Calculated properties

With GGA-PBEsol, we obtain for the band of the wag of SiH2 bonded to two Si (mixed with the twist of SiH2 bonded to two Si; one mode per cell) at the reacting site after the step Si2H6(g) → Si2H5* + H* (at the two atoms of one dimer (bare Si and bare Si)) on clean Si(001)-(2×1) surface (A_cell = 2.4 nm²) (remark: not checked against measurements; the product may have lower forms; rough, from few k-points) an infrared intensity (per cell, summed over both in-plane directions) of 330 km/mol. With r²SCAN+rVV10, we obtain for the band of the O-H stretch of OH bonded to Si (one mode per cell) at the reacting site after the step O-HfCl3* + H2O → O-HfCl2(OH)* + HCl (earlier: HfCl4 binds at O-H and loses Cl as HCl) on α-cristobalite SiO2(101) with a single-silanol density of 4.9 nm⁻² (A_cell = 1.6 nm²) (remark: not checked against measurements; the product may have lower forms) an infrared intensity (per cell, field normal to the surface) of 6.8 km/mol. Calculations on the band of the C-H stretch of CH3 bonded to N (the highest in wavenumber of 3 such; one mode per cell) at the reacting site after the step N-H* + HfCp(NMe2)3 → N-Hf(C5H5)(NMe2)2* + HNMe2 on NH2/NH-terminated β-Si3N4(0001) (6.0 NH2 nm⁻², 6.0 NH nm⁻²) (A_cell = 1.5 nm²) with GGA-PBEsol (remark: not checked against measurements; the product may have lower forms; rough, from few k-points) yield an infrared intensity (per cell, summed over both in-plane directions) of 0.9 km/mol. With GGA-PBEsol, we obtain for the band of the bend of OH bonded to Ge (the lower in wavenumber of 2 such; one mode per cell) at the reacting site after the step O-H* + SiMe3(NMe2) → O-SiMe3* + HNMe2 on Ge(100)-(2×1), with one OH and one H on each dimer, and every OH on the same side of the row (1.3 nm² cell) (remark: not checked against measurements; the product may have lower forms) an infrared intensity (per cell, field normal to the surface) of 54 km/mol. Calculations on the band of the O-H stretch of OH bonded to Hf (one mode per cell) at the reacting site before the step O-H* + MoO2Cl2 → O-MoO2Cl* + HCl on hydroxylated (-111) surface of monoclinic HfO2 with 2.3 terminal OH/nm² and 2.3 bridging OH/nm² (A_cell = 1.3 nm²) with GGA-PBEsol (remark: not checked against measurements) yield an infrared intensity (per cell, field normal to the surface) of 11 km/mol. Calculations on the band of the symmetric Mo-F stretch of F bonded to Mo (mixed with the Al-O stretch of OH bonded to two Al; bend of OH bonded to two Al; one mode per cell) at the reacting site after the step O-H* + MoF6 → O-MoF5* + HF on hydroxylated α-Al2O3(0001), with 15.3 bridging OH per nm² (1.4 nm² cell) with GGA-PBEsol (remark: not checked against measurements; the product may have lower forms; rough, from few k-points) yield an infrared intensity (per cell, summed over both in-plane directions) of 23 km/mol.